Computed values

K2HfTaO6 (space group P4/mmm); r2SCAN meta-GGA; volume: 13.5 Å³ per atom
FeNiHf2O6 (space group R3); LDA+U; largest spin moment on one atom: 3.597 μB
NiVO4 (space group P2/c); SevenNet-l3i5 (machine-learned potential); shear modulus (Hill average): 40.19 GPa; Young's modulus (Hill average): 108.0 GPa; Poisson's ratio (Hill average): 0.344; longitudinal speed of sound in a polycrystal: 5.983 km/s; transverse speed of sound in a polycrystal: 2.918 km/s; elastic Debye temperature: 450.3 K
Ag5Mn2Sb (space group I4/mmm), in the Pd5Mn2Sb lattice; r2SCAN meta-GGA; net moment: 0.00 μB per atom
Tl5Br4I (space group C2/m), +1.5% (001) biaxial strain; evGW0@PBEsol; calculated smallest direct gap: 3.279 eV
YGaSnSi (space group P4/mmm); r2SCAN+SOC; density of states within about 0.2 eV of the Fermi level: 0.371 states/eV per atom
Au2CoSn (space group P4/mmm); HSEsol (remark: doubtful: the run may have ended in a false, metastable or unconverged electronic or spin state); density of states within about 0.2 eV of the Fermi level: 0.405 states/eV per atom; spin polarisation near the Fermi level: -48.24 %; largest spin moment on one atom: 2.300 μB
Ta2TiMoSi4 (space group Pmm2); r2SCAN meta-GGA; volume: 15.3 Å³ per atom
Ba2I3Br (space group P-3m1); GGA-PBEsol; hole mass (harmonic mean over directions): 0.659 m_e
TaPt2Pd (space group Pmmn); WC; volume: 15.3 Å³ per atom
VNi7 (space group Fm-3m); MEAM (force field); shear modulus (Hill average): 87.18 GPa; Young's modulus (Hill average): 225.6 GPa; elastic constant C11: 263.8 GPa; elastic constant C12: 141.9 GPa; elastic constant C44: 110.8 GPa; Poisson's ratio (Hill average): 0.294
Sc4ZrFe5 (space group P4/mmm), at p = 6 GPa; r2SCAN meta-GGA; elastic Debye temperature: 393.6 K
In3PAs2 (space group I-4m2); r2SCAN meta-GGA; energy of formation: -0.38 eV per atom
C4H4GaI3N2 (space group P-1); rVV10 (remark: doubtful); hole mass (harmonic mean over directions): 1.682 m_e
Cu2HgSnS4 (space group I-42m), -3% (001) biaxial strain, out-of-plane dimension fixed; PBEsol+D3(BJ); energy relative to the unstrained cell: 21.14 meV/atom; mean in-plane stress, positive in tension: -5.886 GPa
Ga7P6Sb (space group Cm); PET-OMAD-S (machine-learned potential) (remark: without LO-TO splitting); top optical phonon: 369 cm⁻¹